Calculated properties

When Fe12Bi11LiK4O38 (#216) is calculated with r2SCAN+rVV10, the stabilisation energy of non-collinear magnetic order with respect to the lowest-energy collinear order is 8.5 meV per magnetic atom, the energy gain of noncollinear order at fixed geometry is 11.2 meV per magnetic atom, the energy lowering from the most stable planar or collinear to a non-coplanar spin structure is 1.6 meV per magnetic atom, the energy gain of the lowest magnetic state found (collinear or noncollinear) over the trial's own order is 8.5 meV per magnetic atom, the spin-spin angle θij of the nearest noncollinear pair is 120 degrees and the m_net per magnetic atom (spins free to rotate) is 0.00 μ_B.
We ran diffusion Monte Carlo on cohesion (with LDA's fixed nodes) on Cs3BI6 (#143) and found that its DMC atomization energy per atom is 2.73 eV atom⁻¹.
We ran r2SCAN on Al3Si (#11) and found that its atomic volume is 17.2 Å³/atom.
When spinel magnesium thioaluminate (310) is calculated with r2SCAN, the surface energy σ is 0.60 J m-2.
We ran r2SCAN+U on Fe2O9P2 (#15) and found that its maximum on-site magnetic moment is 3.84 μ_B, its magnetization is 0.00 T and its energy gain of the FM state over the most stable alternative spin configuration is -168 meV per magnetic atom.
When RhCo3Si2 (#11) is calculated with r2SCAN, the atomic volume is 11.5 Å³/atom.
When the (211) surface of ThMn4C4 (I4/m) is calculated with r2SCAN, the workfunction is 3.06 eV.
We ran diffusion Monte Carlo on cohesion (with LDA's fixed nodes, against r2SCAN+rVV10) on AlAsF6 (R-3) and found that its DMC correction to the cohesive energy is -0.11 eV atom⁻¹.
When InSbS (#166) is calculated with r2SCAN+rVV10, the atomic volume is 29.6 Å³/atom.
When GdRuO3 (Pnma) is calculated with HSE06 (remark: the magnetic order is undecided), the net magnetization is 0.00 μ_B/atom.
When rock-salt TaC (Fm-3m) (no spin) is calculated with r2SCAN, the ΔEf is -0.69 eV atom⁻¹. Measurements on TaC (Fm-3m) find a formation enthalpy of -35 kcal/mol (298 K).
We ran r2SCAN on V(AsO3)(O2) (Cc) and found that its r2SCAN-calculated ε_inf is 3.70.
We ran r2SCAN on Nb2B (I4/mcm) and found that its elastic shear modulus is 156 GPa and its E is 381 GPa.
When Cu6YO8 (#225) is calculated with r2SCAN+U, the elastic shear modulus is 45 GPa and the E is 123 GPa.
We ran r2SCAN+rVV10 on MnRh3Sb4 (P63/mmc) and found that its calculated density is 8.93 g/cm^3, its ΔE vs. competing phases is 134 meV per atom, its cohesive energy (E_coh) is 4.39 eV atom⁻¹ and its electronic density of states at the Fermi level N(EF) is 0.55 per eV per atom.
We ran HSE06 on RbAu (P-43n) and found that its calculated energy band gap is 1.55 eV.
We ran r2SCAN on Nb2BaLi2KAs4 (001) (#115) and found that its surface energy σ is 0.32 J m-2.
We ran r2SCAN+rVV10 on TcClF3 (P21/c) and found that its net magnetization is 0.00 μ_B/atom.
When TiPtBiO6 (#5) is calculated with HSE06+D3, the net magnetization is 0.00 μ_B/atom.
When IrAsS3 (#62) is calculated with r2SCAN+rVV10, the ΔEf is -0.36 eV atom⁻¹.
When CoCuSrF7 (#15) (element: Cu) is calculated with r2SCAN+U+V (U and V by linear response), the highest r2SCAN+U+V on-site magnetic moment is 3.13 μ_B.
When GeSb2S7 (P-1) is calculated with r2SCAN+rVV10, the calculated density is 3.41 g/cm^3, the ΔE vs. competing phases is 72 meV per atom and the cohesive energy (E_coh) is 3.33 eV atom⁻¹.
When TlCd5O7H6F5 (#6) is calculated with HSE06, the calculated energy band gap is 2.75 eV.
When Sc2Fe2OF10 (#69) is calculated with r2SCAN+U, the maximum on-site magnetic moment is 3.73 μ_B, the magnetization is 0.00 T and the energy gain of the FM state over the most stable alternative spin configuration is -251 meV per magnetic atom.
When GaPO4 (I41) is calculated with r2SCAN, the net magnetization is 0.00 μ_B/atom.
When Cu2NbHf (#99) is calculated with r2SCAN, the calculated density is 10.44 g/cm^3, the ΔE vs. competing phases is 122 meV per atom, the cohesive energy (E_coh) is 5.16 eV atom⁻¹ and the electronic density of states at the Fermi level N(EF) is 0.38 per eV per atom.
We ran r2SCAN+rVV10 on Ag3AlP2 (P2) and found that its atomic volume is 18.7 Å³/atom.
When TiLi3N2 (#206) is calculated with r2SCAN, the ΔEf is -0.95 eV atom⁻¹.
We ran r2SCAN on Cu3V5Nb2 (#25) and found that its atomic volume is 13.9 Å³/atom.
We ran r2SCAN on Tc4UTh (#216) and found that its ΔEf is 0.00 eV atom⁻¹.
We ran r2SCAN+rVV10 on Ge3As6S (#12) and found that its ΔEf is -0.09 eV atom⁻¹.
We ran r2SCAN on Cs2Hg2S3 (Amm2) and found that its bulk modulus K is 11 GPa.